When a Ga atom (bonded to 4 O; 3.67 Å from the defect) at an O vacancy with one H 2.2 Å away (charge -1; as H on metal; the missing O was bonded to 1 In, 1 Ga and 1 Zn; the metals nearest to the vacant site are In at 1.6 Å, Ga at 1.7 Å, Zn at 2.5 Å, Zn at 2.7 Å and Ga at 3.7 Å) in non-crystalline InGaZnO4 is calculated with r2SCAN (remark: not checked against measurements; a learned potential made the glass; metals trap two of the electrons, and in HSE06 such forms are almost never as stable as charge +1; without the cell's charged background, about 0.2 eV higher per unit of positive charge; with the core hole its sign may differ), the Ga 1s XPS binding energy shift (initial-state approximation) referenced to the mean of all Ga sites in the defect-free film is -0.46 eV and the initial-state Ga 1s core-level binding energy shift relative to the same atom in the defect-free structure is 0.01 eV.
We ran r2SCAN on a Ga atom (bonded to 4 O; 4.00 Å from the defect) at an O vacancy with one H 3.9 Å away (charge -1; as H on metal; the missing O was bonded to 3 Ga; the metals nearest to the vacant site are Ga at 1.3 Å, Ga at 1.5 Å, Zn at 1.8 Å, Zn at 3.2 Å and Zn at 3.3 Å) in amorphous GaZnO_x (Ga/Zn = 1/1) (remark: not checked against measurements; a learned potential made the glass; metals trap two of the electrons; without the cell's charged background, about 0.2 eV higher per unit of positive charge; with the core hole its sign may differ) and found that its Ga 1s XPS binding energy shift (initial-state approximation) referenced to the mean of all Ga sites in the defect-free film is -0.17 eV and its initial-state Ga 1s core-level binding energy shift relative to the same atom in the defect-free structure is 0.04 eV.
When a Ga atom (bonded to 4 O; 3.80 Å from the defect) at an O vacancy (charge 0; the missing O was bonded to 2 Ga and 1 Zn; nearest metals Ga at 1.5 Å, Ga at 1.7 Å, Zn at 2.0 Å, Zn at 3.5 Å and Ga at 3.6 Å) in a-In–Ga–Zn–O with cation ratio In:Ga:Zn = 1:1:2 is calculated with r2SCAN (remark: not checked against measurements; a learned potential made the glass; with the core hole its sign may differ), the Ga 1s XPS binding energy shift (initial-state approximation) referenced to the mean of all Ga sites in the defect-free film is 0.26 eV and the initial-state Ga 1s core-level binding energy shift relative to the same atom in the defect-free structure is -0.03 eV.
We ran r2SCAN on a Ga atom (bonded to 4 O; 3.90 Å from the defect) at an O vacancy holding one H (charge +1; as H on metal; the missing O was bonded to 3 Ga; nearest metals Ga at 1.9 Å, Ga at 2.0 Å, Ga at 2.4 Å, Ga at 2.8 Å and Ga at 3.6 Å) in non-crystalline Ga2O3 (remark: not checked against measurements; a learned potential made the glass; without the cell's charged background, about 0.2 eV higher per unit of positive charge; with the core hole its sign may differ) and found that its Ga 1s XPS binding energy shift (initial-state approximation) referenced to the mean of all Ga sites in the defect-free film is 0.13 eV and its initial-state Ga 1s core-level binding energy shift relative to the same atom in the defect-free structure is 0.09 eV.
We ran r2SCAN on a Ga atom (bonded to 3 O; to 4 O without the defect; 1.26 Å from the defect) at an O vacancy with one H 4.0 Å away (charge -1; as H on metal; the missing O was bonded to 2 Ga and 2 Zn; the metals nearest to the vacant site are Ga at 1.3 Å, Zn at 1.8 Å, Zn at 2.0 Å, Zn at 3.1 Å and Ga at 3.6 Å) in a-In–Ga–Zn–O with cation ratio In:Ga:Zn = 1:3:6 (remark: not checked against measurements; a learned potential made the glass; metals trap two of the electrons, and in HSE06 such forms are almost never as stable as charge +1; includes a lasting rearrangement of the glass; without the cell's charged background, about 0.2 eV higher per unit of positive charge; with the core hole its sign may differ) and found that its Ga 1s XPS binding energy shift (initial-state approximation) referenced to the mean of all Ga sites in the defect-free film is 0.11 eV and its initial-state Ga 1s core-level binding energy shift relative to the same atom in the defect-free structure is 0.28 eV.
When a Ga atom (bonded to 4 O; 3.12 Å from the defect) at an O vacancy holding two H (charge 0; as two H on metals; the missing O was bonded to 1 Ga and 3 Zn; nearest metals Ga at 1.7 Å, Zn at 2.2 Å, Zn at 2.4 Å, Zn at 2.5 Å and Zn at 3.3 Å) in amorphous GaZnO_x (Ga/Zn = 1/2) is calculated with r2SCAN (remark: not checked against measurements; a learned potential made the glass; includes a lasting rearrangement of the glass; with the core hole its sign may differ), the Ga 1s XPS binding energy shift (initial-state approximation) referenced to the mean of all Ga sites in the defect-free film is -0.42 eV and the initial-state Ga 1s core-level binding energy shift relative to the same atom in the defect-free structure is 0.13 eV.
When a Ga atom (bonded to 4 O; 3.54 Å from the defect) at an O vacancy holding one H (charge -1; as H on metal; the missing O was bonded to 2 In and 2 Zn; nearest metals Zn at 1.7 Å, Zn at 1.9 Å, In at 2.4 Å, Zn at 2.5 Å and Ga at 3.2 Å) in a-In–Ga–Zn–O with cation ratio In:Ga:Zn = 3:1:1 is calculated with r2SCAN (remark: not checked against measurements; a learned potential made the glass; it may ionize in a larger cell; metals trap two of the electrons, and in HSE06 such forms are almost never as stable as charge +1; includes a lasting rearrangement of the glass; without the cell's charged background, about 0.2 eV higher per unit of positive charge; with the core hole its sign may differ), the Ga 1s XPS binding energy shift (initial-state approximation) referenced to the mean of all Ga sites in the defect-free film is 0.08 eV and the initial-state Ga 1s core-level binding energy shift relative to the same atom in the defect-free structure is 0.07 eV.
When a Ga atom (bonded to 5 O; 3.64 Å from the defect) at an O vacancy (charge 0; the missing O was bonded to 1 In and 2 Ga; nearest metals Ga at 1.5 Å, In at 1.9 Å, Ga at 2.2 Å, Ga at 3.4 Å and Ga at 3.5 Å) in a-In–Ga–Zn–O with cation ratio In:Ga:Zn = 3:2:1 is calculated with r2SCAN (remark: not checked against measurements; a learned potential made the glass; with the core hole its sign may differ), the Ga 1s XPS binding energy shift (initial-state approximation) referenced to the mean of all Ga sites in the defect-free film is -0.14 eV and the initial-state Ga 1s core-level binding energy shift relative to the same atom in the defect-free structure is -0.03 eV.
We ran r2SCAN on a Ga atom (bonded to 5 O; 3.92 Å from the defect) (the higher in shift of 2 such) at an O vacancy holding one H (charge +1; as H on metal; the missing O was bonded to 3 In and 1 Ga; nearest metals Ga at 1.9 Å, In at 2.1 Å, In at 2.3 Å, In at 2.7 Å and In at 3.6 Å) in amorphous In-Ga oxide (In:Ga = 1:2) (remark: not checked against measurements; a learned potential made the glass; without the cell's charged background, about 0.2 eV higher per unit of positive charge; with the core hole its sign may differ) and found that its Ga 1s XPS binding energy shift (initial-state approximation) referenced to the mean of all Ga sites in the defect-free film is 0.20 eV and its initial-state Ga 1s core-level binding energy shift relative to the same atom in the defect-free structure is 0.09 eV.
When a Ga atom (neighbours O at 1.82, 1.91, 1.94 and 2.03 Å; H at 1.62 Å; nearest metal Ga at 2.99 Å; 1.62 Å from the defect) at interstitial H (charge -1; as H on metal; nearest metals Ga at 1.6 Å, In at 2.0 Å, Ga at 2.7 Å, In at 2.7 Å and Ga at 3.3 Å) in amorphous InGaO_x (In/Ga = 1/1) is calculated with r2SCAN (remark: not checked against measurements; a learned potential made the glass; usually not the lowest form at this charge; without the cell's charged background, about 0.2 eV higher per unit of positive charge; with the core hole its sign may differ), the Ga 1s XPS binding energy shift (initial-state approximation) referenced to the mean of all Ga sites in the defect-free film is -0.17 eV and the initial-state Ga 1s core-level binding energy shift relative to the same atom in the defect-free structure is -0.17 eV.
When a Ga atom (bonded to 4 O; 2.89 Å from the defect) at an O vacancy holding two H (charge 0; as two H on metals; the missing O was bonded to 3 Ga; nearest metals Ga at 2.0 Å, Ga at 2.1 Å, Ga at 2.5 Å, Ga at 3.4 Å and In at 3.5 Å) in amorphous InGaO_x (In/Ga = 1/5) is calculated with r2SCAN (remark: not checked against measurements; a learned potential made the glass; with the core hole its sign may differ), the Ga 1s XPS binding energy shift (initial-state approximation) referenced to the mean of all Ga sites in the defect-free film is -0.12 eV and the initial-state Ga 1s core-level binding energy shift relative to the same atom in the defect-free structure is -0.04 eV.
We ran r2SCAN on a Ga atom (bonded to 4 O; 3.30 Å from the defect) at interstitial H (charge -1; as H on metal; nearest metals Ga at 1.7 Å, Ga at 1.8 Å, Ga at 2.6 Å, Zn at 2.7 Å and In at 3.1 Å) in amorphous In-Ga-Zn oxide (In:Ga:Zn = 1:4:1) (remark: not checked against measurements; a learned potential made the glass; usually not the lowest form at this charge; without the cell's charged background, about 0.2 eV higher per unit of positive charge; with the core hole its sign may differ) and found that its Ga 1s XPS binding energy shift (initial-state approximation) referenced to the mean of all Ga sites in the defect-free film is 0.01 eV and its initial-state Ga 1s core-level binding energy shift relative to the same atom in the defect-free structure is 0.02 eV.
When a Ga atom (bonded to 4 O; 2.74 Å from the defect) at interstitial H (charge +1; as a hydroxyl; nearest metals Ga at 2.4 Å, Ga at 2.5 Å, Ga at 2.7 Å, Ga at 3.1 Å and Ga at 3.4 Å) in amorphous GaZnO_x (Ga/Zn = 5/1) is calculated with r2SCAN (remark: not checked against measurements; a learned potential made the glass; includes a lasting rearrangement of the glass; without the cell's charged background, about 0.2 eV higher per unit of positive charge; with the core hole its sign may differ), the Ga 1s XPS binding energy shift (initial-state approximation) referenced to the mean of all Ga sites in the defect-free film is 0.37 eV and the initial-state Ga 1s core-level binding energy shift relative to the same atom in the defect-free structure is -0.14 eV.
When a Ga atom (bonded to 5 O; 3.04 Å from the defect) at an O vacancy holding one H (charge -1; as H on metal; the missing O was bonded to 1 In and 2 Ga; nearest metals In at 1.5 Å, Ga at 2.1 Å, Ga at 2.1 Å, In at 3.2 Å and Ga at 3.4 Å) in amorphous In-Ga oxide (In:Ga = 2:1) is calculated with r2SCAN (remark: not checked against measurements; a learned potential made the glass; the structure isn't a minimum in HSE06; it may ionize in a larger cell; metals trap two of the electrons, and in HSE06 such forms are almost never as stable as charge +1; without the cell's charged background, about 0.2 eV higher per unit of positive charge; with the core hole its sign may differ), the Ga 1s XPS binding energy shift (initial-state approximation) referenced to the mean of all Ga sites in the defect-free film is 0.05 eV and the initial-state Ga 1s core-level binding energy shift relative to the same atom in the defect-free structure is -0.11 eV.
When a Ga atom (bonded to 5 O; to 4 O without the defect; 3.99 Å from the defect) at an O vacancy holding one H (charge -1; as H on metal; the missing O was bonded to 1 In and 3 Zn; nearest metals Zn at 1.7 Å, Zn at 1.9 Å, In at 2.0 Å, Zn at 2.1 Å and Zn at 3.3 Å) in a-In–Ga–Zn–O with cation ratio In:Ga:Zn = 3:1:2 is calculated with r2SCAN (remark: not checked against measurements; a learned potential made the glass; it may ionize in a larger cell; metals trap two of the electrons, and in HSE06 such forms are almost never as stable as charge +1; without the cell's charged background, about 0.2 eV higher per unit of positive charge; with the core hole its sign may differ), the Ga 1s XPS binding energy shift (initial-state approximation) referenced to the mean of all Ga sites in the defect-free film is -0.42 eV and the initial-state Ga 1s core-level binding energy shift relative to the same atom in the defect-free structure is -0.21 eV.
When a Ga atom (bonded to 4 O; 2.43 Å from the defect) at an O vacancy with one H 3.8 Å away (charge -1; as H on metal; the missing O was bonded to 3 Ga; the metals nearest to the vacant site are Ga at 1.4 Å, In at 2.1 Å, Zn at 2.4 Å, Ga at 3.3 Å and Ga at 3.4 Å) in a-In–Ga–Zn–O with cation ratio In:Ga:Zn = 1:3:2 is calculated with r2SCAN (remark: not checked against measurements; a learned potential made the glass; metals trap two of the electrons, and in HSE06 such forms are almost never as stable as charge +1; without the cell's charged background, about 0.2 eV higher per unit of positive charge; with the core hole its sign may differ), the Ga 1s XPS binding energy shift (initial-state approximation) referenced to the mean of all Ga sites in the defect-free film is -0.01 eV and the initial-state Ga 1s core-level binding energy shift relative to the same atom in the defect-free structure is -0.15 eV.
When a Ga atom (neighbours O at 1.83, 1.84, 1.88 and 1.92 Å; nearest metal Ga at 3.09 Å; 2.63 Å from the defect) at an O vacancy (charge +2; the missing O was bonded to 2 Ga and 1 Zn; nearest metals Ga at 2.3 Å, Ga at 2.5 Å, Ga at 2.6 Å, Zn at 3.1 Å and Ga at 3.4 Å) in amorphous GaZnO_x (Ga/Zn = 2/1) is calculated with r2SCAN (remark: not checked against measurements; a learned potential made the glass; without the cell's charged background, about 0.2 eV higher per unit of positive charge; with the core hole its sign may differ), the Ga 1s XPS binding energy shift (initial-state approximation) referenced to the mean of all Ga sites in the defect-free film is 0.46 eV and the initial-state Ga 1s core-level binding energy shift relative to the same atom in the defect-free structure is 0.49 eV.
When a Ga atom (bonded to 5 O; 2.96 Å from the defect) at interstitial H (charge +1; as a hydroxyl; nearest metals Ga at 2.3 Å, Zn at 2.5 Å, In at 2.6 Å, Ga at 3.0 Å and In at 3.2 Å) in amorphous In-Ga-Zn oxide (In:Ga:Zn = 2:3:1) is calculated with r2SCAN (remark: not checked against measurements; a learned potential made the glass; without the cell's charged background, about 0.2 eV higher per unit of positive charge; with the core hole its sign may differ), the Ga 1s XPS binding energy shift (initial-state approximation) referenced to the mean of all Ga sites in the defect-free film is 0.62 eV and the initial-state Ga 1s core-level binding energy shift relative to the same atom in the defect-free structure is 0.07 eV.
We ran r2SCAN on a Ga atom (bonded to 4 O; 3.68 Å from the defect) at an O vacancy holding one H (charge -1; as H on metal; the missing O was bonded to 1 Ga and 3 Zn; nearest metals Ga at 1.6 Å, Zn at 1.8 Å, Zn at 2.1 Å, Zn at 2.7 Å and Ga at 3.2 Å) in amorphous GaZnO_x (Ga/Zn = 1/5) (remark: not checked against measurements; a learned potential made the glass; metals trap two of the electrons, and in HSE06 such forms are almost never as stable as charge +1; without the cell's charged background, about 0.2 eV higher per unit of positive charge; with the core hole its sign may differ) and found that its Ga 1s XPS binding energy shift (initial-state approximation) referenced to the mean of all Ga sites in the defect-free film is 0.10 eV and its initial-state Ga 1s core-level binding energy shift relative to the same atom in the defect-free structure is 0.11 eV.
When a Ga atom (neighbours O at 1.82, 1.86, 1.87 and 1.91 Å; nearest metal In at 3.00 Å) in a-In–Ga–Zn–O with cation ratio In:Ga:Zn = 5:1:6 (sample 7, generated by quenching, no defect introduced) is calculated with r2SCAN (remark: not checked against measurements; a learned potential made the glass), the Ga 1s XPS binding energy shift (initial-state approximation) referenced to the mean of all Ga sites in the defect-free film is 0.22 eV.
We ran r2SCAN on a Ga atom (neighbours O at 1.91, 1.92, 1.99, 2.00 and 2.02 Å; nearest metal In at 3.01 Å) in a-In–Ga–Zn–O with cation ratio In:Ga:Zn = 10:1:1 (sample 6, generated by quenching, no defect introduced) (remark: not checked against measurements; a learned potential made the glass) and found that its Ga 1s XPS binding energy shift (initial-state approximation) referenced to the mean of all Ga sites in the defect-free film is 0.04 eV.
We ran r2SCAN on a Ga atom (bonded to 4 O; 2.76 Å from the defect) at interstitial H (charge -1; as a hydroxyl; nearest metals Zn at 2.3 Å, Zn at 2.7 Å, Zn at 2.7 Å, Ga at 2.8 Å and In at 2.8 Å) in a-In–Ga–Zn–O with cation ratio In:Ga:Zn = 1:1:4 (remark: not checked against measurements; a learned potential made the glass; metals trap two of the electrons, and in HSE06 such forms are almost never as stable as charge +1; includes a lasting rearrangement of the glass; without the cell's charged background, about 0.2 eV higher per unit of positive charge; with the core hole its sign may differ) and found that its Ga 1s XPS binding energy shift (initial-state approximation) referenced to the mean of all Ga sites in the defect-free film is 0.01 eV and its initial-state Ga 1s core-level binding energy shift relative to the same atom in the defect-free structure is -0.16 eV.
We ran r2SCAN on a Ga atom (bonded to 4 O; 3.81 Å from the defect) at an O vacancy holding one H (charge -1; as H on metal; the missing O was bonded to 2 In, 1 Ga and 1 Zn; nearest metals Zn at 1.9 Å, In at 2.3 Å, In at 2.3 Å, Ga at 2.5 Å and In at 3.4 Å) in a-In–Ga–Zn–O with cation ratio In:Ga:Zn = 1:2:1 (remark: not checked against measurements; a learned potential made the glass; it may ionize in a larger cell; metals trap two of the electrons, and in HSE06 such forms are almost never as stable as charge +1; without the cell's charged background, about 0.2 eV higher per unit of positive charge; with the core hole its sign may differ) and found that its Ga 1s XPS binding energy shift (initial-state approximation) referenced to the mean of all Ga sites in the defect-free film is -0.56 eV and its initial-state Ga 1s core-level binding energy shift relative to the same atom in the defect-free structure is -0.36 eV.